When an O vacancy near the interface of orthorhombic HfO2(100) on amorphous SiO2 (1.8 Å into the orthorhombic HfO2 from interface 1, total charge +1, reaction: H in the O vacancy → the vacancy + H on a nearby anion) is calculated with r2SCAN + harmonic transition-state theory (remark: one path at one site in one model; only H's modes are counted, with one too many at the saddle; no tunnelling; not checked against measurements), the k$_{f}$,H/k$_{f}$,D at 125 °C is 0.8, the k$_{f}$,H/k$_{f}$,D at 400 °C is 0.9, the reverse-rate isotope ratio, H over D, at T = 125 °C is 2.3 and the reverse-rate isotope ratio, H over D, at T = 400 °C is 1.6.